First-principles data

Calculations on TcGa₁₅ON₁₅ [Cm] with HSEsol yield a largest atom-resolved magnetic moment of 2.72 Bohr magnetons, a μ_0M_s of 0.00 T and a magnetic energy difference ΔE = E_other − E_FM (lowest-energy other order) of -2 meV per magnetic atom.
With DFT-r2SCAN, we obtain for ZnRh₂Co [P4/mmm] a modulus of rigidity (G) of 85 GPa and a Young's modulus of 224 GPa.
Calculations on W₃VNi₄O₁₆ [P2] with DFT-r2SCAN yield a volume per atom of 10 Å3/atom.
Calculations on a (210)-oriented surface of CuTiGe [Pnma] (slab: large) with RPBE yield an adsorption energy of atomic hydrogen at the GGA-RPBE level of -0.39 eV, an adsorption energy of atomic nitrogen at the GGA-RPBE level of -0.80 eV and a RPBE adsorption energy of H relative to that of N of 0.41 eV.